[r2SCAN] baddeleyite-type HfO2, defect pair of a zirconium-on-hafnium substitution and a silicon-on-hafnium substitution, q = 0 (remark: such values missed their lab check): O 1s EB(defective) − EB(pristine) in the initial-state picture for an atom 1.0 Å from the defect centre = 0.21 eV, O 1s EB(defective) − EB(pristine) in the initial-state picture for an atom 1.6 Å from the defect centre = -0.49 eV, initial-state O 1s core-level binding-energy shift relative to the perfect crystal (single atom 2.7 Å from the defect center, lower value of the 2 inequivalent sites at that distance) = -0.09 eV, initial-state chemical shift of the oxygen 1s binding energy, referenced to the perfect lattice, for the atom with the higher value of 2 distinct kinds lying 2.7 Å from the centre of the defect = 0.58 eV, initial-state O 1s core-level binding-energy shift relative to the perfect crystal (single atom 2.9 Å from the defect center, lower value of the 2 inequivalent sites at that distance) = 0.17 eV, initial-state chemical shift of the oxygen 1s binding energy, referenced to the perfect lattice, for the atom with the higher value of 2 distinct kinds lying 2.9 Å from the centre of the defect = 0.58 eV
[r2SCAN] HfZrO4 (space group Pc), La on Zr's site next to N on O's site, polar orthorhombic phase, Hf and Zr in alternate (001) planes, charge 0, on the O site with 2 Zr at 2.04 to 2.16 Å and 1 Hf at 2.13 Å (remark: such values missed their lab check): O 1s EB(defective) − EB(pristine) in the initial-state picture for an atom 2.5 Å from the defect centre = -0.19 eV, O 1s EB(defective) − EB(pristine) in the initial-state picture for an atom 2.6 Å from the defect centre = 0.29 eV, O 1s EB(defective) − EB(pristine) in the initial-state picture for an atom 2.7 Å from the defect centre = -0.29 eV, O 1s EB(defective) − EB(pristine) in the initial-state picture for an atom 2.8 Å from the defect centre = 2.13 eV, initial-state O 1s core-level binding-energy shift relative to the perfect crystal (single atom 2.9 Å from the defect center, lower value of the 2 inequivalent sites at that distance) = -0.15 eV, initial-state chemical shift of the oxygen 1s binding energy, referenced to the perfect lattice, for the atom with the higher value of 2 distinct kinds lying 2.9 Å from the centre of the defect = 0.22 eV
[r2SCAN] cubic O3Y2 (space group Ia-3), defect pair of a hafnium-on-yttrium substitution and a germanium-on-yttrium substitution, net charge 0, on 6-fold Y (Y–O distance 2.28 Å) and 6-fold Y (Y–O distances 2.25 to 2.33 Å) sites (remark: such values missed their lab check): O 1s EB(defective) − EB(pristine) in the initial-state picture for an atom 3.4 Å from the defect centre = 0.12 eV, O 1s EB(defective) − EB(pristine) in the initial-state picture for an atom 3.6 Å from the defect centre = 0.48 eV, O 1s EB(defective) − EB(pristine) in the initial-state picture for an atom 3.7 Å from the defect centre = 0.41 eV, O 1s EB(defective) − EB(pristine) in the initial-state picture for an atom 3.9 Å from the defect centre = 0.20 eV
[r2SCAN] rhombohedral AlLaO3, defect pair of a hafnium-on-aluminum substitution and a calcium-on-lanthanum substitution, q = 0 (remark: such values missed their lab check): O 1s EB(defective) − EB(pristine) in the initial-state picture for an atom 1.5 Å from the defect centre = 0.25 eV, O 1s EB(defective) − EB(pristine) in the initial-state picture for an atom 1.8 Å from the defect centre = 0.32 eV, O 1s EB(defective) − EB(pristine) in the initial-state picture for an atom 2.0 Å from the defect centre = 0.34 eV, initial-state O 1s core-level binding-energy shift relative to the perfect crystal (single atom 3.0 Å from the defect center, lower value of the 2 inequivalent sites at that distance) = -0.18 eV, initial-state O 1s core-level binding energy shift relative to the pristine crystal, averaged over 2 atoms at 3.0 Å from the defect center (higher value of 2 inequivalent site types at that distance) = -0.10 eV, initial-state O 1s core-level binding-energy shift relative to the perfect crystal (single atom 3.2 Å from the defect center, lower value of the 2 inequivalent sites at that distance) = -0.16 eV
[r2SCAN] α-SnO (space group P4/nmm), Y on Sn's site next to Y on Sn's site, charge 0 (remark: such values missed their lab check): O 1s EB(defective) − EB(pristine) in the initial-state picture for an atom 0.9 Å from the defect centre = -0.99 eV, O 1s EB(defective) − EB(pristine) in the initial-state picture for an atom 2.1 Å from the defect centre = -0.10 eV, O 1s EB(defective) − EB(pristine) in the initial-state picture for an atom 3.1 Å from the defect centre = -0.11 eV, O 1s EB(defective) − EB(pristine) in the initial-state picture for an atom 3.3 Å from the defect centre = -0.13 eV, O 1s EB(defective) − EB(pristine) in the initial-state picture for an atom 3.4 Å from the defect centre = -0.26 eV, initial-state O 1s core-level binding energy shift relative to the pristine crystal, averaged over 2 atoms at 4.2 Å from the defect center (lower value of 2 inequivalent site types at that distance) = -0.15 eV
[r2SCAN] alpha-quartz O2Si (space group P3_221), defect pair of copper at an interstitial site and a germanium-on-silicon substitution, q = +1 (remark: such values missed their lab check): O 1s EB(defective) − EB(pristine) in the initial-state picture for an atom 1.2 Å from the defect centre = 2.15 eV, O 1s EB(defective) − EB(pristine) in the initial-state picture for an atom 1.6 Å from the defect centre = 1.47 eV, O 1s EB(defective) − EB(pristine) in the initial-state picture for an atom 2.6 Å from the defect centre = 1.23 eV, Si 2p EB(defective) − EB(pristine) in the initial-state picture for an atom 2.7 Å from the defect centre = 1.12 eV, Si 2p EB(defective) − EB(pristine) in the initial-state picture for an atom 2.9 Å from the defect centre = 0.91 eV, O 1s EB(defective) − EB(pristine) in the initial-state picture for an atom 2.9 Å from the defect centre = 1.25 eV
[r2SCAN] sapphire (Al2O3), defect pair of a silicon-on-aluminum substitution and a gallium-on-aluminum substitution, q = +1 (remark: such values missed their lab check): O 1s EB(defective) − EB(pristine) in the initial-state picture for an atom 2.8 Å from the defect centre = 0.91 eV, O 1s EB(defective) − EB(pristine) in the initial-state picture for an atom 2.9 Å from the defect centre = 0.65 eV, O 1s EB(defective) − EB(pristine) in the initial-state picture for an atom 3.1 Å from the defect centre = 0.88 eV, initial-state O 1s core-level binding-energy shift relative to the perfect crystal (single atom 3.6 Å from the defect center, lower value of the 2 inequivalent sites at that distance) = 0.55 eV, initial-state chemical shift of the oxygen 1s binding energy, referenced to the perfect lattice, for the atom with the higher value of 2 distinct kinds lying 3.6 Å from the centre of the defect = 0.91 eV
[r2SCAN] monoclinic O2Zr, defect pair of an oxygen vacancy and a tantalum-on-zirconium substitution, q = +1, 4-fold coordinated O site, host O–Zr bond lengths 2.15–2.27 Å (remark: such values missed their lab check): initial-state O 1s core-level binding-energy shift relative to the perfect crystal (single atom 1.9 Å from the defect center, lower value of the 2 inequivalent sites at that distance) = 0.71 eV, initial-state chemical shift of the oxygen 1s binding energy, referenced to the perfect lattice, for the atom with the higher value of 2 distinct kinds lying 1.9 Å from the centre of the defect = 0.77 eV, O 1s EB(defective) − EB(pristine) in the initial-state picture for an atom 2.0 Å from the defect centre = 0.59 eV, initial-state O 1s core-level binding-energy shift relative to the perfect crystal (single atom 2.9 Å from the defect center, lower value of the 2 inequivalent sites at that distance) = 0.22 eV, initial-state chemical shift of the oxygen 1s binding energy, referenced to the perfect lattice, for the atom with the higher value of 2 distinct kinds lying 2.9 Å from the centre of the defect = 0.42 eV, O 1s EB(defective) − EB(pristine) in the initial-state picture for an atom 3.0 Å from the defect centre = 0.36 eV
[r2SCAN] alpha-quartz GeO2, defect pair of hydrogen at an interstitial site and an aluminum-on-germanium substitution, q = 0 (remark: such values missed their lab check): O 1s EB(defective) − EB(pristine) in the initial-state picture for an atom 0.9 Å from the defect centre = 1.40 eV, O 1s EB(defective) − EB(pristine) in the initial-state picture for an atom 1.9 Å from the defect centre = -1.10 eV, O 1s EB(defective) − EB(pristine) in the initial-state picture for an atom 2.4 Å from the defect centre = -1.09 eV, O 1s EB(defective) − EB(pristine) in the initial-state picture for an atom 2.6 Å from the defect centre = -1.07 eV, Ge 2p EB(defective) − EB(pristine) in the initial-state picture for an atom 2.6 Å from the defect centre = 0.57 eV, O 1s EB(defective) − EB(pristine) in the initial-state picture for an atom 3.0 Å from the defect centre = 0.37 eV
[r2SCAN] periclase (MgO), defect pair of a nitrogen-on-oxygen substitution and a gallium-on-magnesium substitution, q = 0 (remark: such values missed their lab check): ΔEB(O 1s) relative to the perfect crystal (initial state, mean of 4 atoms 2.4 Å from the defect centre) = 0.34 eV, O 1s EB(defective) − EB(pristine) in the initial-state picture for an atom 3.1 Å from the defect centre = 0.50 eV
[r2SCAN] bixbyite In2O3, defect pair of a zinc-on-indium substitution and a tin-on-indium substitution, q = 0, sites: In (6 O at 2.13–2.23 Å) and In (6 O at 2.18 Å) (remark: such values missed their lab check): ΔEB(O 1s) relative to the perfect crystal (initial state, mean of 2 atoms 1.4 Å from the defect centre) = -0.07 eV, O 1s EB(defective) − EB(pristine) in the initial-state picture for an atom 2.6 Å from the defect centre = 0.27 eV, O 1s EB(defective) − EB(pristine) in the initial-state picture for an atom 2.7 Å from the defect centre = -0.21 eV, initial-state O 1s core-level binding-energy shift relative to the perfect crystal (single atom 2.8 Å from the defect center, lower value of the 2 inequivalent sites at that distance) = -0.25 eV, initial-state chemical shift of the oxygen 1s binding energy, referenced to the perfect lattice, for the atom with the higher value of 2 distinct kinds lying 2.8 Å from the centre of the defect = 0.27 eV, O 1s EB(defective) − EB(pristine) in the initial-state picture for an atom 3.1 Å from the defect centre = -0.25 eV
[r2SCAN] bixbyite O3Sc2, zirconium-on-scandium substitution, q = -1, 6-fold coordinated Sc site, host Sc–O bond lengths 2.08–2.16 Å (remark: such values missed their lab check): O 1s EB(defective) − EB(pristine) in the initial-state picture for an atom 4.1 Å from the defect centre = -0.37 eV, O 1s EB(defective) − EB(pristine) in the initial-state picture for an atom 4.6 Å from the defect centre = -0.28 eV, O 1s EB(defective) − EB(pristine) in the initial-state picture for an atom 5.1 Å from the defect centre = -0.39 eV